Calculated properties

crystal  symmetry  system  functional  remark  substitution energy [eV]
orthorhombic BiCl2CuS  Cmcm  arsenic substituting for sulfur, substituted fraction x = 1/6  PBE+D3(BJ)  -  1.60
cubic F6KNaTi  F-43m  barium substituting for potassium, substituted fraction x = 1/4  PET-OMat-S (machine-learned potential)  -  -1.73
monoclinic Al7As2P2Sb3  Cm  selenium substituting for arsenic (site 1 of 2), substituted fraction x = 1/6  PET-OMat-S (machine-learned potential)  -  0.11
Zr2TiN3  P-3m1  Ta substituting for Zr, 1 in 8  r2SCAN+D3(BJ)+SOC  doubtful: it includes the strain energy of another functional's geometry  1.74
rhombohedral Cd2GeO6Sn  R3  antimony substituting for germanium, substituted fraction x = 1/4  SevenNet-l3i5 (machine-learned potential)  -  0.43
AlCl3 (aluminum chloride)  -  cadmium substituting for aluminum in a sheet, substituted fraction x = 1/8  LDA  doubtful: it includes the strain energy of another functional's geometry  4.34
monoclinic Hf2N5Ti2Zr  C2/m  tin substituting for titanium, substituted fraction x = 1/6  r2SCAN+D3(BJ)-ATM+SOC  doubtful: it includes the strain energy of another functional's geometry  6.33
monoclinic Mo5W2  C2/m  chromium substituting for molybdenum (site 3 of 3), substituted fraction x = 1/20  PBE  -  0.35
TaN  P-6m2  W substituting for Ta, under -2.4% of biaxial strain in the (0001) plane, 1 in 18  PBEsol  -  1.61
cubic AgLi2Sn  Fm-3m  lead substituting for tin, substituted fraction x = 1/8  LDA  -  0.23
tetragonal As4GeSiZn2  I-4  indium substituting for silicon, substituted fraction x = 1/4  PBE  -  0.49
trigonal BaLiP  P31m  selenium substituting for phosphorus (next to 3 Ba and 6 Li), substituted fraction x = 1/9  LDA  doubtful: it includes the strain energy of another functional's geometry  -0.70
rhombohedral Al2O3 (alumina)  R3m  zinc substituting for aluminum (6-fold site), substituted fraction x = 1/14  LDA  doubtful: it includes the strain energy of another functional's geometry  5.52
NbWS2Se2  P-6m2  V substituting for Nb, 1 in 4  PET-OMat-S (machine-learned potential)  doubtful: it includes the strain energy of another functional's geometry  0.18
filled skutterudite Fe4LaP12  -  sulfur substituting for phosphorus, substituted fraction x = 1/24  LDA  doubtful: it includes the strain energy of another functional's geometry  -0.68
Mg2SiO4  Fd-3m  Sb substituting for Si, 1 in 4  PBEsol  doubtful  5.64
monoclinic O6Se2Ti  P21/c  tantalum substituting for titanium, substituted fraction x = 1/4  r2SCAN  doubtful: it includes the strain energy of another functional's geometry  1.02
tetragonal NbRh  P4/mmm  molybdenum substituting for niobium, substituted fraction x = 1/16  LDA  doubtful: it includes the strain energy of another functional's geometry  0.25
NiCo2S4  I41/amd  Pb substituting for Co, 1 in 8  RPBE  doubtful: it includes the strain energy of another functional's geometry  2.36
trigonal ordered Cd0.5Zn0.5Te  P3m1  indium substituting for cadmium (site 1 of 2), substituted fraction x = 1/8  AM05  doubtful: it includes the strain energy of another functional's geometry  0.83
monoclinic ordered Ge0.625Si0.375  Cm  phosphorus substituting for germanium (site 3 of 5), substituted fraction x = 1/20  SevenNet-l3i5 (machine-learned potential)  -  -0.03
triclinic Al5GaP4Sb2  P1  sulfur substituting for antimony (next to 4 Al), substituted fraction x = 1/4  PBEsol  doubtful  -1.14
rhombohedral PtTe  R-3m  bismuth substituting for tellurium, substituted fraction x = 1/14  r2SCAN+D3(BJ)  doubtful  0.37
orthorhombic Ag3CdSnZn3  Pmm2  gallium substituting for tin, substituted fraction x = 1/4  LDA  doubtful: it includes the strain energy of another functional's geometry  -0.19
rhombohedral BrNa4P  R-3m  sulfur substituting for bromine, substituted fraction x = 1/4  rev-vdW-DF2  doubtful: it includes the strain energy of another functional's geometry  0.42
HfTiN2  P2/m  V substituting for Ti (site 2 of 2), 1 in 6  MACE-MPA-0 (machine-learned potential)  -  1.43
trigonal S2Se4Sn3  P3m1  bromine substituting for selenium (site 4 of 4), substituted fraction x = 1/16  optB88-vdW  doubtful: it includes the strain energy of another functional's geometry  -0.81
trigonal ordered WS1.5Se0.5  P3m1  arsenic substituting for selenium, substituted fraction x = 1/4  MACE-MPA-0 (machine-learned potential)  doubtful: it includes the strain energy of another functional's geometry  1.03
TaNb2C3  P-3m1  Pb substituting for Nb, 1 in 8  optB88-vdW  doubtful: it includes the strain energy of another functional's geometry  7.68
hexagonal C2SiTi  P63mc  arsenic substituting for carbon (next to 1 Si and 3 Ti), substituted fraction x = 1/16  PBEsol  doubtful: it includes the strain energy of another functional's geometry  2.32
trigonal Mo3Se2Te6W  P3m1  iron substituting for tungsten, substituted fraction x = 1/4  rVV10  doubtful  1.19
hexagonal LaCl3  P63/m  S substituting for Cl, 1 in 18  MACE-MPA-0 (machine-learned potential)  -  2.14